Simulation summary

The (11-20) facet of Al1 As3 Ga4 Sb2 (space group #160) (4.1-Å-thick slab) was studied in PBEsol, where its ionization potential (IP) equals 5.14 eV.
The (11-20) facet of Cd1 Pb3 S2 Se2 (space group #166) (10.4-Å-thick slab) was studied in HISS+SOC, where its ionization potential (IP) equals 5.28 eV.
Within r2SCAN, the (010) facet of Ag2 Se4 Tl2 U1 (space group #12) (6.3-Å-thick slab) (remark: doubtful) is found to have an ionization potential (IP) of 5.14 eV.
Within LDA, the (110) facet of As2 Cd1 Ge1 Rb1 (space group #2) (12.5-Å-thick slab) is found to have an ionization potential (IP) of 3.93 eV.
Within vdW-DF-C09, the (100) facet of Au3 K1 Sn3 (space group #59) (4.7-Å-thick slab) (remark: doubtful: the k-points may have missed a band edge, or a crossing of bands) is found to have an ionization potential (IP) of 3.37 eV.
Within r2SCAN, the (11-20) surface of KPtO6I (space group P312) (10.4 Å film) is found to have an ionization potential (IP) of 6.56 eV.
Within HISS, the (110) facet of Cd2 O4 Sn1 (space group #55) (9.7-Å-thick slab) is found to have an ionization potential (IP) of 6.28 eV.
Within LDA, the (100) facet of O4 Sc1 Ta1 (space group #31) (7.8-Å-thick slab) is found to have an ionization potential (IP) of 7.72 eV.